First-principles data

Calculations on GaCd2LiS4 [I-42m] (+3% (001) biaxial strain) with DFT (PBEsol) yield a wavenumber of the lowest-lying optical phonon at the Brillouin zone centre (negative if imaginary) of 64.98 cm⁻¹.